Compound	System	Theory	Remark	Gibbs energy barrier at 80 °C (largest rise from the reactants or any minimum reached first) [kJ/mol]	Log10 of the Eyring rate per bond in s⁻¹ (80 °C, 1 mol/L of etchant)
Si–C bond cleavage in the SiC or SiCO cluster model Si(CH2SiH3)F2-CH2SiH3 by OH⁻ in aqueous solution	3 additional explicit H₂O, etchant at 1 mol L⁻¹, associative reaction path	ωB97M-V/SMD//B3LYP-D4	this method missed its lab check; the change with temperature is unreliable	121.0	-5.0